Computed values

GGA-PBEsol predicts that Ta4Si2CN (P-3m1) has a bulk modulus K of 241 GPa.